Crystal  Symmetry  Case  Method  Remark  Result
cubic BAs  -  tantalum atom occupying a boron lattice site  DD-RSH-CAM  -  zero-phonon energy for electron capture at a centre of charge +1 1.06 eV
monoclinic HfO₂  -  boron interstitial, charge +3, C1 symmetry, local vibrational mode: the highest of 3  r²SCAN  its lab check passed, but had no case like this; the structure may be metastable in r2SCAN  ν_harm 1103 cm^-1; mode wavenumber in the harmonic approximation (defect B as B-10 rather than B-11) 1145 cm^-1; harmonic wavenumber after ¹⁶O → ¹⁸O isotopic substitution of one oxygen atom 1.43 Å from the defect's boron 1094 cm^-1
AlN  P6₃mc  B substituting for Al at the I1 intrinsic stacking fault on (0001), charge state 0  PBEsol on r2SCAN geometries  not checked against measurements  segregation energy at the site closest to the fault plane (negative = bound) 0.067 eV; E_seg at the most stable site near the fault, negative for binding -0.003 eV
am-InGaZnO₄  -  O atom (bonded to 1 In, 1 Ga and 2 Zn at 1.90 to 2.17 Å) (the higher in coupling of 2 such), melt-quench model no. 5, without defects  r²SCAN  such values missed their lab check; a learned potential made the glass  oxygen-17 quadrupolar coupling C_Q -2.88 MHz; quadrupolar asymmetry 0.54
C  Fd3̄m  stretched equally in all directions within (110), thickness unconstrained  HSE06 on r2SCAN geometries  on a coarse k-mesh that may miss the band edges  band-gap energy at the highest point of the r2SCAN stress–strain curve 1.37 eV
clean Si(001)-2×1  -  reaction GeH2(g) → GeH2* (addition to dangling bonds; the Ge atom bridges the two sites) at the two atoms of one dimer (bare Si and bare Si), 2.36 nm² cell  rev-vdW-DF2//r2SCAN+rVV10  not checked against measurements  reaction energy ΔE, separated reactants → product -2.65 eV
antipolar Pbca phase of HfO₂ with 3.12% C substitution on the cation sublattice  -  fully relaxed Hf₃₁CO₆₄ supercell, one special quasi-random structure  r2SCAN+rVV10  -  average Bader charge of C 2.36 e; average Bader charge of Hf 2.73 e; average Bader charge of O -1.36 e
amorphous Si₃N₄ surface with 4.3 NH₂ nm⁻² and 4.3 NH nm⁻²  -  reaction [C2H3O2]* + MoCl5 → Cl* + [C2H3O2]MoCl4 at a full inhibitor layer of acetic acid (bound by AcOH + NH2* → C2H3O2* + NH3; 4.3 per nm²), surface cell area 1.16 nm², p = 10 Pa  transition-state theory on HSE06-D3(BJ)//r2SCAN+rVV10  not checked against measurements; an unconfirmed saddle; its edge-sharing tetrahedra may be unusually reactive; one patch of a glass that a learned potential made; the slab has a lower form; with estimated vibrations  lg(k/s⁻¹) for the reaction starting from the adsorbed state, 400 °C -3.4
gas-phase ion-pair formation e⁻ + Ti(OiPr)4 → Ti(OiPr)3⁺ + OiPr⁻ + e⁻  -  -  r2SCAN-D4//ωB97X-D3(BJ)  not checked against measurements  0 K thermochemical threshold energy 8.59 eV
Ag(111) substrate with a pseudomorphic Nb coating  -  -  PBEsol  the same calculation in r2SCAN+rVV10 missed its lab check on wetting  formation energy per atom of monolayer 1 relative to the unstrained bulk metal (negative = wetting) 1.12 eV; formation energy per atom of monolayer 2 relative to the unstrained bulk metal -0.06 eV; formation energy per atom of monolayer 3 relative to the unstrained bulk metal 0.14 eV; surface energy change Δγ at 1 ML, with the film metal referenced to its bulk 2.51 J m⁻²; E_buried − E_overlayer per film atom, for the first monolayer under the top substrate layer -0.54 eV
NbS  P6̄m2  r2SCAN-relaxed structure  r2SCAN + Boltzmann transport with a constant mean free path  not checked against measurements  transverse Lorentz-force magnetoresistance Δρ/ρ (mean over three axes, B × MFP = 100 T nm) 0.39 %; transverse Lorentz-force magnetoresistance Δρ/ρ (mean over three axes, B × MFP = 1000 T nm) 18 %; longitudinal orbital magnetoresistance Δρ/ρ at Bℓ = 100 T nm, averaged over three axes 0.21 %; longitudinal orbital magnetoresistance Δρ/ρ at Bℓ = 1000 T nm, averaged over three axes 11 %
amorphous WO₃ with an OH density of 4.1 nm⁻², as a model of native W oxide  -  reaction [C5H13O2Si]* + Ru(tmm)(CO)3 → [C5H13O2Si]Ru(tmm)(CO)2* + CO (Ru(tmm)(CO)3 = tricarbonyl(trimethylenemethane)ruthenium) at a full inhibitor layer of trimethoxy(propyl)silane (bound by Si(nPr)(OMe)3 + H* → SiC5H13O2* + CH4O; 2.0 per nm²), less one molecule per cell,, 1.46 nm² supercell  r2SCAN+rVV10  an unconfirmed saddle; one patch of a glass that a learned potential made  atoms-in-molecules (AIM) charge of the reacting O atom at the transition state -1.41 e; atoms-in-molecules (AIM) charge of the reacting Ru atom at the transition state 0.89 e; atoms-in-molecules (AIM) charge of the reacting C atom at the transition state 1.15 e